Calculated properties

Task: estimate the EAM (force field) result for PtPd4Ag2Au2 [Immm].
Answer: Voigt–Reuss–Hill shear modulus 41.52 GPa, aggregate Young's modulus Y (VRH) 114.9 GPa, maximum zone-centre vibrational frequency of the computational cell 177.3 cm-1, E_mix (ref. PtPd4Ag4 and PtPd4Au4, both I4/mmm) -6.285 meV atom⁻¹, Poisson's ratio (Voigt–Reuss–Hill average) 0.384 and v_L (polycrystal) 3.892 km s⁻¹

Task: estimate the vdW-DF2 result for monoclinic Hf1 S2 Se2 Ti1 [No. 10].
Answer: Voigt–Reuss–Hill shear modulus 18.66 GPa, aggregate Young's modulus Y (VRH) 46.68 GPa and Poisson's ratio (Voigt–Reuss–Hill average) 0.251

Task: estimate the MACE-MPA-0 (machine-learned potential) result for Y2Ge2O7 [C2/m].
Answer: Voigt–Reuss–Hill shear modulus 44.04 GPa, aggregate Young's modulus Y (VRH) 117.7 GPa, Poisson's ratio (Voigt–Reuss–Hill average) 0.337, v_L (polycrystal) 6.285 km s⁻¹, aggregate shear-wave velocity V_S 3.119 km s⁻¹ and elastic-constant Debye temperature T_D 427.3 K

Task: estimate the PET-OMat-S (machine-learned potential) result for orthorhombic C2 Nb1 Si1 [No. 31].
Answer: Voigt–Reuss–Hill shear modulus 68.50 GPa, aggregate Young's modulus Y (VRH) 183.5 GPa, Poisson's ratio (Voigt–Reuss–Hill average) 0.340, v_L (polycrystal) 7.597 km s⁻¹, aggregate shear-wave velocity V_S 3.745 km s⁻¹ and elastic-constant Debye temperature T_D 541.9 K